First-principles data

Within rVV10, SiF4 [#217] (external pressure of 2 GPa) is found to have a lowest ω_opt(Γ) (< 0 if imaginary) of 154.8 1/cm.

Within r2SCAN+rVV10, CrMo3 [#71] (ε_biax = +2% in the (001) plane) is found to have a density of states within about 0.2 eV of the Fermi energy of 0.633 states/eV per atom and a Fermi velocity averaged over the Fermi surface of 6.239 10⁵ m/s.

Within MACE-MPA-0 (machine-learned potential), AgRbSeTe2 [#15] is found to have a VRH shear modulus G of 7.23 GPa, an aggregate Young's modulus Y (VRH) of 19.64 GPa, a Hill-averaged Poisson ratio of 0.359, a longitudinal sound velocity vl (polycrystalline) of 2.532 km/s, a polycrystalline shear wave velocity of 1.188 km/s and an elastic-constant Debye temperature TD of 122.7 K.

IrRu3 [Cmmm] was studied in PBEsol+DMFT, where its largest long-lived d-shell local moment in the paramagnetic state equals 0.121 μ_B, its max. instantaneous d moment equals 1.589 μ_B and its m*/m_band equals 1.173.

Nb2Co [I4/mcm] was studied in GGA-PBEsol, where its resistivity ρ at 300 K equals 40.7 uOhm cm.

Mo3Ti3Ge2Si [#189] (uniaxial [0001] strain of -1%) was studied in PBEsol+DMFT, where its calculated energy band gap equals 0.00 eV.

ScLi2CsBr6 [#148] was studied in optB88-vdW, where its V/N equals 32.4 Å³/atom.

Within PBEsol+D3, Cu2AgSbTe4 [#121] ((110) plane strained biaxially by +1.5%, remaining dimensions unchanged) is found to have a calculated energy band gap of 0.00 eV.